crystal; symmetry; case; method; remark; result
4H-SiC; P63mc; Si on C's site next to interstitial C, 4H polytype, charge +1, spin 1/2, on the quasi-cubic site of C, about Cs symmetry, nucleus: Si with 4 C at 1.80 to 1.89 Å, 1.8 Å from the atom with the most spin; r2SCAN on HSE06 geometries; "this charge is never the stable one; the isotropic part lacks core polarization"; "isotropic ²⁹Si hyperfine parameter A_iso 25.6 MHz; anisotropic ²⁹Si hyperfine constant b (A∥ = a + 2b) 1.00 MHz"
ZnO (zinc monoxide); P6_3mc, no. 186; wurtzite phase, under uniaxial compressive stress in the [10-10] direction; HSE06 on r2SCAN geometries; on a coarse k-mesh that may miss the band edges; E_g at σ_max(r2SCAN) 2.46 eV
PtAl; P2_13, no. 198; isolated 1.22 nm thick (100) slab, 10-atomic-layer slab, both surfaces Al/Pt-terminated and cut 0.92 Å above the next Al/Pt layer, ordered H adlayer on the top surface at 4.2 atoms/nm²; DFT-r2SCAN; -; "geometry-optimised interlayer separation (layers 1 and 2 from the top) 0.811 Å; geometry-optimised interlayer separation (layers 2 and 3 from the top) 1.594 Å; geometry-optimised interlayer separation (layers 3 and 4 from the top) 0.889 Å"
SiF3CH3 adsorbed on the Si-terminated HfSi(210) surface (b < c < a); -; -; detailed balance with unit sticking on optB88-vdW//rev-vdW-DF2; the same calculation in rev-vdW-DF2 missed its lab check on binding energies; "log10(k_des/s⁻¹) at 200 °C 9.6; log10(k_des/s⁻¹) at 300 °C 10.6; log10(k_des/s⁻¹) at 400 °C 11.3"
In-Zn-O in the amorphous phase (In:Zn at. ratio 1:2); -; "Zn atom (bonded to 3 O and 1 H; to 4 O without the defect; 2.00 Å from the defect) at an O vacancy holding one H (charge +1; as H on metal; the missing O was bonded to 4 Zn; nearest metals Zn at 1.8 Å, Zn at 1.8 Å, Zn at 2.0 Å, Zn at 2.4 Å and Zn at 3.1 Å)"; HSE06 on r2SCAN geometries; "such values missed their lab check; a learned potential made the glass"; C_Q(⁶⁷Zn) 47.4 MHz
monoclinic gallium sesquioxide; -; vanadium substituting for Ga, charge +1, spin 1/2, on the Ga site with 6 O at a mean 2.00 Å, about Cs symmetry, nucleus: V with 6 O at 1.87 to 2.07 Å, part of the defect and with the most spin; DFT-HSE06; not checked against measurements; "quadrupole coupling constant e²qQ/h for ⁵¹V -7.55 MHz; EFG asymmetry (V_xx − V_yy)/V_zz 0.11"
amorphous In-Ga-Zn oxide (In:Ga:Zn = 2:1:2); -; "O atom (bonded to 1 In and 2 Zn; 3.40 Å from the defect) at an O vacancy (charge +2; the missing O was bonded to 2 In and 1 Ga; nearest metals Ga at 2.0 Å, In at 2.2 Å, In at 2.5 Å, Ga at 3.3 Å and Zn at 3.6 Å)"; DFT-r2SCAN; "not checked against measurements; a learned potential made the glass; includes a lasting rearrangement of the glass; without the cell's charged background, about 0.2 eV higher per unit of positive charge; with the core hole its sign may differ"; "initial-state oxygen 1s core-electron binding energy minus its mean value in the film without defects -0.73 eV; initial-state oxygen 1s core-electron binding energy minus that of the same atom without the defect 0.04 eV"
amorphous 10:1:1 indium-gallium-zinc oxide; -; "O atom (of a hydroxyl; neighbours In at 2.16 Å (which has 6 O), In at 2.22 Å (5 O), In at 2.46 Å (6 O); H at 0.970 Å; 0.97 Å from the defect) at interstitial H (charge +1; as a hydroxyl; nearest metals In at 2.5 Å, In at 2.6 Å, In at 2.6 Å, In at 2.8 Å and In at 3.1 Å), spectrum broadened by 1 eV, photon energies calibrated using the experimental ZnO peak"; LAK with a full core hole on r2SCAN geometries; "not checked against measurements; a learned potential made the glass; includes a lasting rearrangement of the glass"; "absolute height of the 1st of 3 peaks in the oxygen K-edge absorption spectrum 1.51 Mb; O K-edge XAS peak cross-section (peak 2 of 3) 0.84 Mb; σ_peak (O K-edge XAS, peak 3 of 3) 0.81 Mb"
Sb on Si's site near the interface of SiO2 on Si0.75Ge0.25(001) strained to Si; -; 1.7 Å into the amorphous SiO2 from interface 1, at a site bonded to 4 O, Fermi level at the VBM of Si0.75Ge0.25, against rhombohedral Sb and Si; HISS; "one site in one model; includes a wider rearrangement of the stack; not checked against measurements"; "formation energy for a defect charge of +1 5.21 eV; formation energy for a defect charge of 0 5.44 eV"
amorphous In-Ga-Zn oxide (In:Ga:Zn = 3:2:1); -; Zn atom (bonded to 4 O at 1.89 to 2.06 Å), defect-free, quenched sample 6; HSE06 on r2SCAN geometries; "such values missed their lab check; a learned potential made the glass"; C_Q(⁶⁷Zn) -22.5 MHz
(10-10) face of AlN whose topmost Al atoms each carry one OH and whose topmost N atoms each carry one H; -; gain peak (mostly the O-H stretch of weakly hydrogen-bonded OH bonded to Al) in the infrared difference spectrum (after less before, reacting groups only, field normal to the surface, 20 cm-1 line width) of the step O-H* + Hf(NMe2)4 → O-Hf(NMe2)3* + HNMe2, A_cell = 0.9 nm²; r2SCAN+rVV10; "not checked against measurements; noisy force constants; the product may have lower forms"; IR intensity gained per cell (single-line equivalent at equal height) 33 km/mol
2×1 reconstruction of the clean Si(001) surface; -; reaction GeH3C4H9(g) → GeH2C4H9* + H* (dissociative adsorption) at facing atoms of two dimer rows (bare Si and bare Si), lateral cell area of 2.36 nm²; HSE06-D3(BJ)//r2SCAN+rVV10; not checked against measurements; "E_ads of the unreacted molecule (negative = bound) -1.02 eV; energy of reaction, from isolated reactants to product -2.31 eV"
Zn at the Rh/TaN coincidence phase boundary, (111) plane of Rh against the N-terminated (0001) plane of WC-type TaN; -; A = 1.00 nm² per solute, coincidence lattice of 16:13 surface meshes, azimuthal rotation 13.9°, TaN strained by 1.5% and 1.5%; DFT-PBEsol; "the same calculation in r2SCAN missed its lab check; an idealized interface, with no sites tried inside the TaN; the fracture surfaces are metastable"; solute-induced change in the work of separation per solute atom in the Rice-Wang model, solute on the TaN side after fracture (negative = embrittling) 0.82 eV
initially bare α-quartz SiO2(0001), closed by siloxane bridges, after replacing 7.0 O per nm² by S; -; A = 1.44 nm² per surface cell; HSE06//r2SCAN+rVV10; -; shift of the vacuum level from the unmodified surface, relative to the potential deep in the slab -0.04 eV
amorphous 1:1:2 indium-gallium-zinc oxide; -; "O atom (neighbours Zn at 1.92 Å (which has 4 O), Zn at 2.01 Å (3 O), Zn at 2.07 Å (4 O), Zn at 2.13 Å (4 O); 2.49 Å from the defect) at an O vacancy (charge 0; the missing O was bonded to 1 In and 3 Zn; nearest metals In at 1.6 Å, Zn at 1.8 Å, Zn at 2.3 Å, Zn at 2.4 Å and Ga at 3.6 Å), spectrum broadened by 1 eV, photon energies calibrated using the experimental ZnO peak"; r2SCAN with half a core hole; "not checked against measurements; a learned potential made the glass"; "absolute height of the 1st of 4 peaks in the oxygen K-edge absorption spectrum 1.34 Mb; O K-edge XAS peak cross-section (peak 2 of 4) 0.84 Mb; σ_peak (O K-edge XAS, peak 3 of 4) 0.66 Mb; O K-edge XAS intensity at the top of peak 4 of 4 (as a cross section) 0.51 Mb"
amorphous HfO2 with 6.7 OH groups/nm²; -; "N atom (bonded to 2 C and Mo; one of 2 alike) of intact adsorbed Mo(NMe2)4, coverage = 0.84/nm2"; r2SCAN+rVV10; "one small patch, and a learned potential made the glass; a lower magnetic state wasn't used; at best metastable, as a reacted form is lower"; "N-C bond length (min) 1.45 Å; d_max(N–C) 1.46 Å; N-Mo bond distance 1.95 Å; Δz above the uppermost heavy atom of the adsorbate-free surface 0.9 Å"